Calculated properties

When ordered GaSb₀.₇₅P₀.₂₅ (space group P4̄3m) (-4.5% [111] uniaxial strain) is calculated with r2SCAN, the unit cell dimension a is 5.912 angstrom, the mass per unit volume is 5.436 g/cm^3, the nearest-neighbor distance averaged over all atoms is 2.472 angstrom, the shortest Sb–X distance (X in the first shell) is 2.576 angstrom, the longest Sb bond length in the first coordination shell is 2.628 angstrom and the average strain perpendicular to the loading direction is 0.951 %.
When NaLiSrBr4 (space group Cm) (at 3 GPa) is calculated with HSE06, the unit cell dimension a is 14.56 angstrom, the b-axis length is 4.282 angstrom, the unit-cell edge length c is 6.589 angstrom, the mass per unit volume is 3.793 g/cm^3, the nearest-neighbor distance averaged over all atoms is 2.692 angstrom and the shortest Na–X distance (X in the first shell) is 2.727 angstrom.
We ran r2SCAN on CAS2 (CaAl₂Si₂O₈) (space group P3̄) and found that its unit cell dimension a is 5.110 angstrom, its unit-cell edge length c is 7.363 angstrom, its mass per unit volume is 2.774 g/cm^3, its nearest-neighbor distance averaged over all atoms is 1.693 angstrom and its mean interatomic distance between silicon and its 4 nearest neighbouring atoms is 1.626 angstrom. When CaAl2Si2O8 (anorthite, P-1) is measured, the density is 2.77 g/cm³ (293 K).
When Ba₂LaTaO₆ (space group C2/m) is calculated with HSE06, the unit cell dimension a is 10.51 angstrom, the b-axis length is 6.085 angstrom, the unit-cell edge length c is 6.148 angstrom, the mass per unit volume is 7.133 g/cm^3, the nearest-neighbor distance averaged over all atoms is 2.175 angstrom and the lattice angle β of the conventional cell is 125.1 deg.
When PbCd2SeTe2 (space group Cm) (+1.5% uniaxial strain along [010]) is calculated with r2SCAN, the unit cell dimension a is 15.41 angstrom, the b-axis length is 4.607 angstrom, the unit-cell edge length c is 6.581 angstrom, the mass per unit volume is 5.804 g/cm^3, the nearest-neighbor distance averaged over all atoms is 2.788 angstrom and the shortest Te–X distance (X in the first shell) is 2.846 angstrom.
We ran r2SCAN on TiRhCuGa (space group F-43m) (+2.4% biaxial strain in the (111) plane) and found that its unit cell dimension a is 6.105 angstrom, its mass per unit volume is 8.303 g/cm^3, its nearest-neighbor distance averaged over all atoms is 2.546 angstrom, its shortest Ga–X distance (X in the first shell) is 2.528 angstrom, its longest Ga bond length in the first coordination shell is 2.681 angstrom and its perpendicular strain ε_⊥ along the (111) normal is -1.806 %.
When Be₂Zn₃CdSe₂Te₄ (space group C2) (-2% [100] uniaxial strain) is calculated with HSE06, the unit cell dimension a is 5.750 angstrom, the b-axis length is 17.99 angstrom, the unit-cell edge length c is 5.907 angstrom, the mass per unit volume is 5.407 g/cm^3, the nearest-neighbor distance averaged over all atoms is 2.495 angstrom and the shortest Be–X distance (X in the first shell) is 2.345 angstrom.
When Li₃H₃N₂ (space group Pm) is calculated with r2SCAN, the unit cell dimension a is 3.686 angstrom, the b-axis length is 3.400 angstrom, the unit-cell edge length c is 5.173 angstrom, the mass per unit volume is 1.328 g/cm^3, the nearest-neighbor distance averaged over all atoms is 1.396 angstrom and the lattice angle β of the conventional cell is 90.29 deg.